Simulation summary

crystal & space group & case & method & S site moment, m(S) [Bohr magnetons] \\
\hline
Ni & Fm-3m, No. 225 & adsorbed S* on the (111) facet, unreconstructed vicinal (332), close-packed B-type steps (triangular microfacet), terrace width 11.3 Å, one S per 7.3 Å of step length, S in an fcc site at the step, bound to 2 step-edge and 1 terrace Ni & DFT-PBEsol & 0.1 \\